Computed values

Calculations on Fe$_3$Ge (space group Pm$\bar{3}$m) (at 600 K) with r²SCAN (remark: metallic, and in good metals electrons carry most of the heat; by PBEsol, their part is 31 W/(m K) at 300 K; the lattice part leaves out scattering by electrons, so may be too high) yield a κ$_{lat}$ of 6.6 W/(m·K), a κ$_L$ (isotopically pure) of 6.7 W/(m·K), a phonon thermal conductivity κ$_{ph}$ in grains of size 100 nm of 6.1 W/(m·K), a lattice component of thermal diffusivity of 2.0 mm²/s, an isochoric volumetric heat capacity of 3.30 MJ/(m³ K) and an anharmonic linewidth/frequency (heat-capacity-weighted, %) of 2.1.
Calculations on CoAl2O4 (space group Fd-3m) (at 600 K) with r2SCAN+U yield a percentage ratio of third-order to harmonic forces under classical thermal sampling of 18, a percentage contribution of four-phonon processes to the scattering of heat-carrying phonons of 6 and an off-diagonal contribution to lattice thermal conductivity in percent of 9.
With r²SCAN, we obtain for BaNd$_2$ZnS$_5$ (space group I4/mcm) a root-mean-square displacement of Ba along one axis at 298 K of 0.109 angstrom, a root-mean-square displacement of Nd along one axis at 298 K of 0.086 angstrom, a root-mean-square displacement of Zn along one axis at 298 K of 0.095 angstrom and a root-mean-square displacement of S along one axis at 298 K of 0.102 angstrom.
Calculations on La3NiAlS7 (space group P63) with r²SCAN yield a root-mean-square displacement of La along one axis at 298 K of 0.093 angstrom, a root-mean-square displacement of Ni along one axis at 298 K of 0.098 angstrom, a root-mean-square displacement of Al along one axis at 298 K of 0.091 angstrom and a root-mean-square displacement of S along one axis at 298 K of 0.095 angstrom.
Calculations on ZnTiF$_6$ (space group R$\bar{3}$) (at 300 K) with r²SCAN yield a κ$_{lat}$ of 3.6 W/(m·K), a κ$_L$ (isotopically pure) of 3.6 W/(m·K), a phonon thermal conductivity κ$_{ph}$ in grains of size 100 nm of 3.1 W/(m·K), a lattice component of thermal diffusivity of 1.4 mm²/s, an isochoric volumetric heat capacity of 2.65 MJ/(m³ K) and an anharmonic linewidth/frequency (heat-capacity-weighted, %) of 4.0.
With r2SCAN+rVV10, we obtain for KSnSb (space group P6$_3$mc) (at 600 K) a lattice thermal conductivity along the a axis of 1.2 W/(m·K), a b-axis lattice thermal conductivity of 1.2 W/(m·K) and a lattice thermal conductivity along [001] of 0.76 W/(m·K).
Calculations on Sc3PtGa5 (space group P-62m) with r²SCAN yield a plasma energy ħω_p of 2.6 eV, an rms electron speed at E$_F$ of 0.44 ×10⁶ m/s, a N(E$_F$) for both spins of 0.23 per eV per atom, an electron-phonon coupling strength of 0.16, a λ$_{tr}$ of 0.17 and a λ$_{tr}$-weighted median phonon energy of 22 meV.
With r2SCAN + spin-orbit coupling, we obtain for electrons in Cu4HfTe4 (space group I-42m) (remark: The undoped crystal's own electrons and holes change the coefficient by 10 μV/K or more up to 10¹⁸ per cm³ at 900 K, and the second set's often at heavier doping and lower temperature too. Those values hang on the gap, and on giving electrons and holes the same relaxation time. r2SCAN usually makes a gap too narrow. HSE06 gives these bands a gap of 1.88 eV) a thermopower S with 1e+18 carriers/cm³ at 600 K of -669 μV K⁻¹, a thermopower S with 1e+19 carriers/cm³ at 600 K of -471 μV K⁻¹, a thermopower S with 1e+20 carriers/cm³ at 600 K of -275 μV K⁻¹ and a thermopower S with 1e+21 carriers/cm³ at 600 K of -103 μV K⁻¹.